DFT results

In the lab, unstrained PbTiO3 (tetragonal, P4mm) shows a refractive index of 2.75 (at 589 nm). HSE gives PbTiO3 [R3m] (on the lattice of PbHfO3) a strong-absorption edge at α = 10 × 10⁴ cm⁻¹ of 4.196 eV, a spectral reflectance at 589 nm of 18.43 %, a refractive index at 589 nm of 2.505, an imaginary part of the refractive index at 589 nm of 0.000, a refractive index at 193 nm of 2.239 and an imaginary part of the refractive index at 193 nm of 1.479.
GGA-PBEsol gives TiV3C3 [R3m] a calculated band-gap energy of 0.00 eV.
rVV10 gives C6F8O4 [No. 2] (pressure: 3 GPa) (remark: doubtful) an orientationally averaged effective hole mass (harmonic average) of 8.590 m_e.
rev-vdW-DF2 predicts that CdGeCl4 [No. 12] (at the lattice parameters of CdGeBr4) has an average distance from each atom to its closest neighbor of 2.698 Å and a mean distance between the chlorine site and the 3 closest atoms of 2.714 Å.
rev-vdW-DF2 predicts that Bi2Si3Se9 [P63/m] has a calculated lowest direct band-gap energy E_dir of 1.271 eV.
MACE-MPA-0 (machine-learned potential) predicts that MgBeZn2Se4 [No. 121] has a formation energy per atom of -0.86 eV atom⁻¹.
GGA-PBEsol predicts that LiClF6 [No. 148] (remark: doubtful) has a me* of 4.77 m_e.
LDA predicts that PtCoCu6 [No. 123] has a DOS within ~0.2 eV of EF of 0.798 states/eV per atom, a spin polarisation near the Fermi level of -58.10 % and a largest on-site spin moment of 1.297 μB.